First-principles data

trigonal AlMoN₂ [No. 156] was studied in r2SCAN+SOC (remark: doubtful: it includes the strain energy of another functional's geometry), where its formation enthalpy equals -0.74 eV per atom.
cubic MnTl₂Br₆ [No. 225] was studied in PBEsol, where its formation enthalpy equals -0.84 eV per atom.